Computed values

HSE06 hybrid DFT predicts that Cu4Pt3Pd3 [P2/c] ((2+2) SL) has an E_form of -0.1 eV/atom. SevenNet-0 (machine-learned potential) predicts that Sr3Pb3Sn2O2 [R-3m] (1 + 1 superlattice) has a bulk elastic modulus of 56 GPa.